intermetallic La5YMg4 (#123) by r²SCAN -> Js 0.026 T, spin polarization at the Fermi level 4 %
Rb2PuSe3 (rubidium plutonium selenide) (#12) by r2SCAN+rVV10 -> Js 0.24 T
intermetallic FeCoPdPt (#119) by r²SCAN -> Js 1.29 T, spin polarization at the Fermi level -41 %
intermetallic FeNi4 (#87) by r²SCAN -> Js 1.26 T, spin polarization at the Fermi level -72 %; vs observed: FeNi4 (fcc, Fm-3m): saturation magnetisation = 1.01 T (290 K)
RbNiTc2O8 (rubidium nickel technetium oxide) (#12) by r2SCAN+U -> Js 0.058 T, spin polarization at the Fermi level -100 %
Rb4Ce3NpTe8 (rubidium cerium neptunium telluride) (#166) by r2SCAN+rVV10 -> Js 0.13 T
ZrV6P4 (zirconium vanadium phosphide) (#187) by r²SCAN -> Js 0.18 T, spin polarization at the Fermi level -27 %
Cs2NpF6 (cesium neptunium fluoride) (#164) by r2SCAN+U -> Js 0.19 T